Computed values

Task: estimate the TM result for MoGa2Al (I4/mmm).
Answer: formation energy -0.21 eV/atom

Q: What does PET-OMat-S (machine-learned potential) give for ferroelectric lithium metatantalate (R3c, no. 161) (uniaxially strained by -1.5% along [0001]) (remark: without LO-TO splitting)?
A: The highest zone-center phonon frequency is 894 cm-1.

Task: estimate the MACE-MPA-0 (machine-learned potential) result for the Ta-Sn compound Ta5Sn (Cmmm, no. 65).
Answer: shear modulus (Hill average) 54.93 GPa, Young's modulus (Hill average) 151.6 GPa, Poisson's ratio (Hill average) 0.380, longitudinal speed of sound in a polycrystal 4.329 km/s, transverse speed of sound in a polycrystal 1.906 km/s and elastic Debye temperature 241.2 K

Task: estimate the r2SCAN meta-GGA result for the Ta-Au compound Ta5Au (C2/m, no. 12).
Answer: lowest optical phonon at the zone centre (negative if imaginary) 95.89 cm⁻¹